Crystal	Symmetry	System	Theory	γ$_{surf}$ [J m⁻²]
AgCuZnGeTe$_{4}$ (121) surface	I-4	-	r2SCAN	0.35
Sc2OsPd	Fm-3m	(110) surface	r2SCAN+rVV10	2.15